DFT results

Q: What does HSEsol give for Ba3Mo2O9 (space group C2/c)?
A: The enthalpy of formation is -2.65 eV per atom.